## K₂SrP₂O₆ in C2/m, monoclinic
r²SCAN results
first-neighbor distance r(P–O): 1.53 angstrom
first-neighbor distance r(Sr–O): 2.47 angstrom
first-neighbor distance r(K–O): 2.84 angstrom

## La₃Zn₃Al in C2/m, monoclinic
r²SCAN results
occupation n_3p per Al atom: 2.6
occupied Al 3p band center relative to the Fermi level: -1.94 eV

## Cs₂Pr₂ZrSe₆ in C2/m, monoclinic
r²SCAN+rVV10 shifted to the HSE06 gap results
remark: 4f levels left out
computed onset–gap separation (E_onset − E_gap): 0.59 eV
optical absorption edge at 10 μm⁻¹ (direct transitions only): 2.98 eV
absorption coefficient at 589 nm from direct transitions: 0.00 per μm
ideal solar cell efficiency for a 0.5 μm thick absorber with direct absorption only: 5.2 %

## Mg₈Pd in I4/mmm, tetragonal
r²SCAN results
L*: 94
a*: -1
b* (CIELAB color): 0.00
C* (CIELAB color): 1

## Li6CoV(CO3)2(PO4)2 in Pm
r²SCAN+U results
first-neighbor distance r(C–O): 1.28 angstrom
first-neighbor distance r(P–O): 1.52 angstrom
first-neighbor distance r(Li–O): 1.87 angstrom
first-neighbor distance r(Co–O): 2.04 angstrom
first-neighbor distance r(V–O): 2.06 angstrom

## ordered Y₂SbTe₀.₅Se₀.₅ in P2/m, monoclinic
r²SCAN+rVV10 results
remark: metallic, and in good metals electrons carry most of the heat
Pugh ratio (K/G): 1.68
vl: 4.57 km/s
shear sound velocity: 2.63 km/s
mean acoustic wave velocity: 2.92 km/s
θD: 287 K
κ_min: 0.59 W/m·K

## ordered Zr₀.₅Ti₀.₅Ni in Amm2, orthorhombic
r²SCAN results
(ρλ)_max (worst transport axis): 19.7 ×10⁻¹⁶ Ω m²

## PtTe₂ in Cmcm, orthorhombic
r²SCAN+rVV10 results
first-neighbor distance r(Pt–Te): 2.65 angstrom

## Fe₂TiTe₃ in P2₁/m, monoclinic
r²SCAN+rVV10 results
Fermi-level density of states: 0.22 per eV per atom

## LiAgZnF4 in Imma
r²SCAN shifted to the HSE06 gap results
static refractive index n(0): 1.55
ion-clamped dielectric constant: 2.40
n at 589 nm: 1.56
static electronic birefringence: 0.010
refractive-index anisotropy at 589 nm: 0.012
Abbe number (νd): 51

## Sc₃AuAl₂ in P4/mmm, tetragonal
r²SCAN results
first-neighbor distance r(Sc–Al): 2.92 angstrom
first-neighbor distance r(Sc–Au): 2.92 angstrom

## Ce2O2IBr in P4mm
r²SCAN+U results
occupation n_5p per I atom: 5.3
mean energy of the filled iodine 5p states measured from the valence band edge: -2.97 eV
occupation n_4p per Br atom: 5.4
mean energy of the filled bromine 4p states measured from the valence band edge: -3.63 eV

## BaZrS₃ in Cc, monoclinic
r²SCAN+rVV10 results
electric field gradient Vzz at Ba: 5.53 ×10²¹ V/m²
Ba quadrupolar asymmetry parameter ηQ: 0.64
Ba quadrupolar coupling constant CQ (absolute value): 31.5 MHz
Ba NQR frequency ν_NQR (highest line): 16.8 MHz
electric field gradient Vzz at Zr: -6.31 ×10²¹ V/m²
Zr quadrupolar asymmetry parameter ηQ: 0.46

## Y₃Fe₂Ni₇ in R-3m, rhombohedral
r²SCAN results
occupation n_4d per Y atom: 2.3
occupied Y 4d band center relative to the Fermi level: -2.57 eV
occupation n_3d per Fe atom: 6.6
occupied Fe 3d band center relative to the Fermi level: -3.27 eV
occupation n_3d per Ni atom: 8.8
occupied Ni 3d band center relative to the Fermi level: -2.10 eV

## Ra₂GeF₈ in C2/m, monoclinic
HSE06 results
computed electronic band gap: 8.0 eV

## Cs₂RbTlF₆ in Fm-3m, cubic
r²SCAN results
electric field gradient Vzz at Cs: 0.00 ×10²¹ V/m²
electric field gradient Vzz at Rb: 0.00 ×10²¹ V/m²
electric field gradient Vzz at Tl: 0.00 ×10²¹ V/m²
electric field gradient Vzz at F: 8.05 ×10²¹ V/m²
F quadrupolar asymmetry parameter ηQ: 0.00